Formula; Space group; Case; Method; Result
Ca3SiO; Pnma; interstitial H; the study of a defect (r2SCAN, against HSE06's band edges); formation energy of the defect with the Fermi level at mid-gap, under growth conditions that favour it 1.01 eV
monoclinic LaTaO4; -; Ti_Ta; the study of a defect (r2SCAN, against HSE06's band edges); formation energy of the defect with the Fermi level at mid-gap, under growth conditions that favour it 0.33 eV
SrCa2O3; P-3m1; Zn_i; the study of a defect (r2SCAN, against HSE06's band edges); "formation energy of the defect with the Fermi level at mid-gap, under growth conditions that favour it 2.85 eV; energy to form the interstitial from its elemental reservoir at a mid-gap Fermi level 2.82 eV"
Ga3AlO6; P-1; Ag_i; the study of a defect (r2SCAN, against HSE06's band edges); "formation energy of the defect with the Fermi level at mid-gap, under growth conditions that favour it 4.21 eV; energy to form the interstitial from its elemental reservoir at a mid-gap Fermi level 4.21 eV"
AgMg2GaTe4; I-42m; Bi_Te; the study of a defect (r2SCAN+rVV10, against HSE06's band edges); formation energy of the defect with the Fermi level at mid-gap, under growth conditions that favour it 1.87 eV
orthorhombic PbZrO3; -; Cu_i; the study of a defect (r2SCAN, against HSE06's band edges); "formation energy of the defect with the Fermi level at mid-gap, under growth conditions that favour it 1.31 eV; energy to form the interstitial from its elemental reservoir at a mid-gap Fermi level 1.31 eV"
CsScS2; R-3m; P_S; the study of a defect (r2SCAN+rVV10, against HSE06's band edges); formation energy of the defect with the Fermi level at mid-gap, under growth conditions that favour it 1.46 eV
Zn4Te3Se; P-43m; Cl_i; the study of a defect (r2SCAN+rVV10, against HSE06's band edges); "formation energy of the defect with the Fermi level at mid-gap, under growth conditions that favour it 2.39 eV; energy to form the interstitial from its elemental reservoir at a mid-gap Fermi level 0.78 eV"